First-principles data

Crystal & Symmetry & System & Method & Average strain perpendicular to the loading direction [%] \\
\hline
PbZnO$_2$ & #99 & -0.8% axial strain in the [110] direction & rev-vdW-DF2 & 0.407 \\